Compound & System & Method & Remark & Result \\
\hline
Si40C44H60 model of a-SiC:H at 42 at% H & reaction Si-H + HBr → Si-Br + H2 of one molecule with one Si-H bond, at one 1.5 Å bond picked for a low transition state, with the attacked Si bonded to 1 H and 3 C, and the leaving H to 1 Si, at the transition state & r²SCAN+rVV10 & the glass is a bond-switching model & imaginary wavenumber with the rest of the glass held still 39 cm-1; distance from the attacked Si to the leaving H 3.00 Å; distance from the attacked Si to the molecule's Br 3.24 Å; distance from the molecule's Br to the transferred H 2.51 Å; distance from the leaving H to the transferred H 0.75 Å \\
a-C:H with a hydrogen content of 36 at.% (simulation cell C96H54) & reaction C=C + NH3 → C(NH2)-CH of one molecule with one C=C bond, at one 1.36 Å bond picked for a low transition state, with the attacked C bonded to 3 C, and the double bond's other C to 3 C at angles of 117° and 124° to the bond, at the transition state & r²SCAN+rVV10 & the glass is a bond-switching model & imaginary wavenumber with the rest of the glass held still 1408 cm-1; distance from the attacked C to the double bond's other C 1.55 Å; distance from the attacked C to the molecule's N 1.53 Å; distance from the molecule's N to the transferred H 1.20 Å; distance from the double bond's other C to the transferred H 1.61 Å \\
P2O5-SiO2 glass with an atomic ratio Si:P of 8:1 (model composition Si32P4O74) & reaction P-O + H2S → P-SH + H-O of one molecule with one P-O bond, at one 1.56 Å bond picked as typical, with the attacked P bonded to 4 O, and the leaving O to 1 P and 1 Si at an angle of 153° to the bond, at the transition state & r²SCAN+rVV10 & the glass is a bond-switching model; other bonds change too; the highest of 2 saddles; a higher saddle may lie on the way & imaginary wavenumber with the rest of the glass held still 50 cm-1; distance from the attacked P to the leaving O 2.30 Å; distance from the attacked P to the molecule's S 2.04 Å; distance from the molecule's S to the transferred H 3.54 Å; distance from the leaving O to the transferred H 1.53 Å \\
amorphous SiBCN network in which 8% of the atoms are hydrogen (simulation cell Si28B24N54C8H10) & reaction B-C + HBr → B-Br + H-C of one molecule with one B-C bond, at one 1.61 Å bond picked for a low transition state and for a low product, with the attacked B bonded to 2 N and 1 C, and the leaving C to 4 B at angles of 109°, 111° and 118° to the bond, at the transition state & r²SCAN+rVV10 & the glass is a bond-switching model & imaginary wavenumber with the rest of the glass held still 1011 cm-1; distance from the attacked B to the leaving C 1.84 Å; distance from the attacked B to the molecule's Br 2.46 Å; distance from the molecule's Br to the transferred H 1.79 Å; distance from the leaving C to the transferred H 1.71 Å \\